DFT results

γ-Bi2MoO6(110) slab, O termination above BiO2; r2SCAN meta-GGA; out-of-plane displacement of outer oxygen atoms (positive away from the slab centre): -0.09 Å
L12 Pd3Ti(111) slab, Pd3Ti termination above Pd3Ti; r2SCAN meta-GGA; out-of-plane displacement of outer palladium atoms (positive away from the slab centre): 0.01 Å; out-of-plane displacement of outer titanium atoms (positive away from the slab centre): -0.18 Å
tetragonal AgAsIn2Te2(116) slab (space group I-4m2, no. 119), AgAsIn2Te2 termination above AgAsIn2Te2; r2SCAN+rVV10; out-of-plane displacement of outer silver atoms (positive away from the slab centre): -0.62 Å; out-of-plane displacement of outer arsenic atoms (positive away from the slab centre): 0.12 Å
monoclinic Ca2O6TaV(010) slab (space group P21/c, no. 14), 2 O termination above Ca; r2SCAN+U; out-of-plane displacement of outer oxygen atoms (positive away from the slab centre): -0.24 Å
monoclinic As4Ba3Cu2(100) slab (space group C2/m, no. 12), a half-occupied layer of Ba termination above As; r2SCAN+rVV10; out-of-plane displacement of outer barium atoms (positive away from the slab centre): -0.18 Å
orthorhombic BaO6Ta2(100) slab (space group Pmma, no. 51), a half-occupied layer of BaO termination above O; r2SCAN meta-GGA; out-of-plane displacement of outer barium atoms (positive away from the slab centre): -0.50 Å; out-of-plane displacement of outer oxygen atoms (positive away from the slab centre): 0.20 Å
Ti2S3 (space group R-3), (11-23) surface, ending in half a plane of Ti over 3 S; r2SCAN meta-GGA; out-of-plane displacement of outer titanium atoms (positive away from the slab centre): -1.83 Å
monoclinic C8H4ClN2OTl(012) slab (space group P21/c, no. 14), H termination above TlH2 and C; r2SCAN+rVV10; out-of-plane displacement of outer hydrogen atoms (positive away from the slab centre): 0.01 Å
B2 CaPd(111) slab, a half-occupied layer of Pd termination above Ca; r2SCAN meta-GGA; out-of-plane displacement of outer palladium atoms (positive away from the slab centre): -0.54 Å
Zr3Rh7Si4 (space group C2/m), (001) surface, ending in half a plane of Zr over Rh; r2SCAN meta-GGA; out-of-plane displacement of outer zirconium atoms (positive away from the slab centre): -0.36 Å
rhombohedral BaSb2Sn2(10-11) slab (space group R-3m, no. 166), a half-occupied layer of Ba termination above Sn; r2SCAN+rVV10; out-of-plane displacement of outer barium atoms (positive away from the slab centre): -0.14 Å
orthorhombic Ge2SSe(010) slab (space group Pmc21, no. 26), Ge termination above S; r2SCAN+rVV10; out-of-plane displacement of outer germanium atoms (positive away from the slab centre): -0.51 Å
Ba5Hf4S13 (space group I4/mmm), (001) surface, ending in S over Ba; r2SCAN+rVV10; out-of-plane displacement of outer sulfur atoms (positive away from the slab centre): 0.01 Å
Sr2NBr (space group R-3m), (10-14) surface, ending in Sr over NBr; r2SCAN meta-GGA; out-of-plane displacement of outer strontium atoms (positive away from the slab centre): -0.11 Å
cubic Al8Fe5(100) slab (space group I-43m, no. 217), a half-occupied layer of Fe termination above 2 Al; r2SCAN meta-GGA; out-of-plane displacement of outer iron atoms (positive away from the slab centre): -0.32 Å
tetragonal InMg3Pd4(101) slab (space group I4/mmm, no. 139), a half-occupied layer of Mg termination above Pd, Mg, Pd and In; r2SCAN meta-GGA; out-of-plane displacement of outer magnesium atoms (positive away from the slab centre): -0.19 Å
BaZn2O3 (space group Immm), (011) surface, ending in half a plane of Ba over O; r2SCAN meta-GGA; out-of-plane displacement of outer barium atoms (positive away from the slab centre): -0.30 Å
B1 MgS(210) slab, MgS termination above MgS; r2SCAN meta-GGA; out-of-plane displacement of outer magnesium atoms (positive away from the slab centre): -0.23 Å; out-of-plane displacement of outer sulfur atoms (positive away from the slab centre): 0.08 Å
YScO3 (space group Pnma), (121) surface, ending in O over 2 O, O and O; r2SCAN meta-GGA; out-of-plane displacement of outer oxygen atoms (positive away from the slab centre): -0.14 Å
tetragonal LaPd4Pt2(101) slab (space group I4/mmm, no. 139), 2 Pd termination above Pt; r2SCAN meta-GGA; out-of-plane displacement of outer palladium atoms (positive away from the slab centre): -0.07 Å
trigonal Nb10Si7(10-11) slab (space group P-31m, no. 162), Nb termination above Si; r2SCAN meta-GGA; out-of-plane displacement of outer niobium atoms (positive away from the slab centre): -0.33 Å
σ-AlTa2(001) slab, a half-occupied layer of Ta termination above Ta6Al5; r2SCAN meta-GGA; out-of-plane displacement of outer tantalum atoms (positive away from the slab centre): -0.17 Å
rhombohedral Sn3Te4(10-11) slab (space group R-3m, no. 166), Te termination above Sn and Te; r2SCAN+rVV10; out-of-plane displacement of outer tellurium atoms (positive away from the slab centre): -0.04 Å
KNOF2 (space group Pnma), (210) surface, ending in F over N; r2SCAN meta-GGA; out-of-plane displacement of outer fluorine atoms (positive away from the slab centre): -0.14 Å